non-crystalline Ga-Zn oxide of metal composition Ga:Zn = 1:5, O atom (bonded to 4 Zn; 2.69 Å from the defect) at an O vacancy (charge +2; the missing O was bonded to 1 Ga and 3 Zn; nearest metals Zn at 2.3 Å, Zn at 2.4 Å, Ga at 2.7 Å, Zn at 2.7 Å and Zn at 3.2 Å) | LAK on r²SCAN geometries (remark: such values missed their lab check; a learned potential made the glass) | NQCC C_Q for ¹⁷O: -1.88 MHz
GeF₂ → GeF + F (gas phase) | B2GP-PLYP-D3(BJ)//ωB97X-D3(BJ) (remark: not checked against measurements) | 0 K bond dissociation energy: 5.63 eV